HSE06 run on O vacancy near the interface of ZrO2/SiO2 on the (001) surface of Si, 2.3 Å into the amorphous SiO2 from interface 3, the second interface of SiO2 with ZrO2, at a site bonded to 2 Si (remark: one site in one model; shallow levels aren't counted; includes a wider rearrangement of the stack) finished: stable charge with the Fermi level at the VBM of Si = 2 e, stable charge with the Fermi level at the CBM of Si = 0.00 e
r²SCAN on r²SCAN+rVV10 geometries run on hydroxyl-covered β-Ga2O3(010) slab with 5.8 terminal and 5.8 bridging OH per nm² of surface, C atom (in C4H10GaO3; bonded to 2 H, O and C) of the adsorbed product of the step O-GaEt2* + O3 → O-GaEt(CH2CH2-OOOH)* (earlier: GaEt3 binds at O-H and loses Et as C2H6), coverage 0.73 per nm² (remark: the product may have lower forms) finished: Bader charge of C (ground state) = 0.42 e, Bader charge of C (with the core hole, counting its charge) = -0.58 e, adsorbate's gain of Bader electrons with the core hole (which overstates the charge transfer) = 0.14
ωB97M-V/C-PCM//B3LYP-D4 with no outer waters run on formation of [NbO(C10H13N2O8)(H2O)] from [NbO(OH)3(H2O)2] and C10H16N2O8 in aqueous solution with release of 4 H2O, ligand, in any protonation state: ethylenediaminetetraacetate (remark: not checked against measurements, and ωB97M-V/SMD's mean absolute error on binding constants is 9.3 log units) finished: log10 of the equilibrium constant at 25 °C = 19.1
r²SCAN with half a core hole run on amorphous indium-gallium oxide (2:1 In:Ga), O atom (of those within 4 Å) whose 1s level changes most at an O vacancy (charge 0) (remark: such values missed their lab check; a learned potential made the glass; some sites may ionize in a larger cell; some sites aren't minima in HSE06; some sites include a lasting rearrangement of the glass) finished: shift of the onset of the O K-edge absorption (relative to the same atom without the defect, mean over 29 sites) = -0.30 eV, shift of the onset of the O K-edge absorption (relative to the same atom without the defect, lowest of 29 sites) = -0.89 eV, shift of the onset of the O K-edge absorption (relative to the same atom without the defect, highest of 29 sites) = 0.53 eV, scatter (1σ) of the shift of the onset of the O K-edge absorption (over 29 sites) = 0.40 eV, shift of the onset of the O K-edge absorption (relative to the same atom without the defect, mean over the 4 sites where it's bonded to 2 In and 1 Ga) = -0.58 eV, shift of the onset of the O K-edge absorption (relative to the same atom without the defect, mean over the 6 sites where it's bonded to 2 In and 2 Ga) = -0.21 eV
rev-vdW-DF2 run on CH3 adsorbate on the Si termination of TiSi2(111) (C54 structure) with an existing bromine adlayer of 8.8 atoms nm⁻², 1.36 nm² cell (remark: the surface itself rearranges; the layer rearranges into a lower form than its reference; the search may have missed a lower arrangement of the layer; may include a further rebuilding of the surface; the layer is metastable) finished: net Bader charge on the adsorbate = -0.55 e, work function change on adsorption = -0.14 eV, highest harmonic wavenumber of the adsorbate = 3089 cm-1
HSE06//r²SCAN+rVV10 run on Cu2O(111), bare before modification, with each of 2.4 O per nm² replaced by 2 Cl, reaction O(surface) + Cl2(g) → 2 Cl(surface) + 1/2 O2(g), 1.24 nm² cell (remark: not checked against measurements; a rebuilt layer, which a real surface needn't reach; its electronic state is in doubt) finished: mean reaction energy (from zero up to this coverage) = -1.64 eV
DD-PBE0 on HSE06 geometries run on 4H-silicon carbide, P_C–Ti_Si complex, 4H polytype, charge 0, spin 1/2, on the quasi-cubic site of C and the quasi-cubic site of Si, about Cs symmetry, nucleus: P with 3 Si at 2.15 to 2.16 Å and 1 Ti at 2.36 Å, part of the defect, 2.36 Å from the atom with the most spin (remark: not fully relaxed) finished: net spin on the atom (in its Voronoi cell) = 0.025 electrons
TASK on r²SCAN geometries run on Se-doped InGaZnO4 (R3m, 1.56% of O sites, 7.7×10²⁰ cm⁻³), crystal with Ga and Zn in separate layers, periodic array of neutral dopants, site beside 1 Ga and 3 Zn, at the undoped r2SCAN lattice, site symmetry 3m, no spin-orbit coupling (remark: not checked against measurements; another form is close in energy, and other methods may prefer it; the valence band edge is ill-defined) finished: theoretical mean energy of the impurity band in the gap (above the valence band edge) = 0.31 eV, theoretical bottom of the impurity band in the gap (above the valence band edge) = 0.14 eV, theoretical top of the impurity band in the gap (above the valence band edge) = 0.43 eV, filling of the impurity band in the gap = 100 %, share on Se of the impurity band in the gap = 32 %, share on Se's neighbors of the impurity band in the gap = 18 %
TASK run on O vacancy with 2 La substituting for 2 neighboring Hf near the a-HfO2/a-SiO2 interface, 1.2 Å into the amorphous HfO2 from interface 1 (remark: one site in one model; the glass itself may hold the carrier; the same calculation in HSE06 missed its lab check) finished: transition level above valence band of amorphous HfO2 (-1/-2) = 5.28 eV
RPBE//r²SCAN+rVV10 run on α-cristobalite SiO2(101) with a single-silanol surface concentration of 4.9 × 10¹⁴ cm⁻², reaction Zr-O-H* + SiH3(NiPr2) → Zr-O-SiH3* + HNiPr2 (next cycle's ligand exchange; following O-H* + ZrCl4 → O-ZrCl3* + HCl and then O-ZrCl3* + H2O → O-ZrCl2(OH)* + HCl and then O-ZrCl2(OH)* + H2O → O-ZrCl(OH)2* + HCl and then O-ZrCl(OH)2* + H2O → O-Zr(OH)3* + HCl; the grafted Zr is bonded to one O and one OH of the surface), 1.63 nm² cell (remark: r2SCAN+rVV10 missed its lab check on barriers; a higher saddle may lie on the way; the by-product is still bonded) finished: reverse barrier (largest rise from a minimum to a saddle) = 0.80 eV, overall barrier (largest rise from any state to a later one, desorption included) = 0.66 eV
optB88-vdW//rev-vdW-DF2 run on the reaction Zn(C2H5)2* → Zn(C2H5)* + C2H5* on Rh(111) precovered with 5.0 C2H5 per nm², 1.01 nm² cell (remark: the same calculation in rev-vdW-DF2 missed its lab check on clean surfaces' barriers; the saddle has no imaginary mode on a rigid slab; getting through the layer probably has a higher barrier; the saddle is mainly another motion than the bond's breaking) finished: energy of the transition state relative to the gas-phase reactant = -0.41 eV
r²SCAN ΔSCF on r²SCAN+rVV10 geometries run on AlN(0001), with three F for every four top Al atoms, N atom (bonded to 2 H and C, and to Al of the surface; donating 2 H bonds to F) of intact adsorbed aniline, coverage 1.00 per nm² (remark: its lab check passed, but had no case like this; the slab has an unscreened polarization field; a bond of the surface opens) finished: final-state (screening) part of the N 1s shift (relative to the substrate's own line) = 1.09 eV
HISS run on β-Si3N4 (P63/m), B on Si's site next to a vacancy of N, on the N site with 3 Si neighbours at a mean 1.73 Å, net spin 0 μB at charge +2 and 1 μB at charge +1 (remark: one charge is never the lowest (negative U); such values missed their lab check) finished: vertical emission energy if radiative (electron capture at charge +2) = 2.21 eV, vertical photoionization energy (electron release from charge +1) = 6.55 eV, vertical emission energy if radiative (hole capture at charge +1) = 0.08 eV, vertical photoionization energy (hole release from charge +2) = 4.41 eV
HISS run on Ga vacancy near the Al2O3/As-terminated In0.5Ga0.5As(001) interface, 8.4 Å into the In0.5Ga0.5As from interface 2, the lower As-terminated (001) face of In0.5Ga0.5As against Al2O3, at a site bonded to 4 As (remark: one site in one model; shallow levels aren't counted; the defect moves or rebonds away from this site) finished: stable charge with the Fermi level at the VBM of In0.5Ga0.5As = 1 e, stable charge with the Fermi level at the CBM of In0.5Ga0.5As = -3 e
HSE06 + one-dimensional multiphonon theory run on Si (silicon), Al_Si–C_i complex, net spin 0 μB at charge +1 and 1 μB at charge 0, in a metastable form at charge 0 (remark: it has rearranged away from the named sites; the same atoms are lower as another defect; from an extrapolated curve; other routes probably dominate; such values missed their lab check badly, and real capture can be far faster) finished: direct multiphonon capture cross-section at 300 K (electron capture at charge +1) = 8.4e-23 cm², direct multiphonon capture cross-section at 150 K (electron capture at charge +1) = 1.1e-24 cm², direct multiphonon capture cross-section at 450 K (electron capture at charge +1) = 2.3e-21 cm², direct multiphonon capture coefficient at 300 K (electron capture at charge +1) = 1.7e-15 cm³/s, activation energy of the capture cross-section near 300 K (electron capture at charge +1) = 0.20 eV
r²SCAN on r²SCAN+rVV10 geometries run on fluorinated monoclinic HfO2(001), with 7.6 bridging F per nm², surface Hf atom (bonded to 5 O and 2 F, and to F of the adsorbate; 1.4 Å below the adsorbate-free surface's top heavy atom) beside intact adsorbed BF3, coverage 0.95 per nm² (remark: one of several forms of this termination; the surface is metastable, as it has a lower form) finished: Bader charge of Hf (ground state) = 2.72 e, Bader charge of Hf (with the core hole, counting its charge) = 2.88 e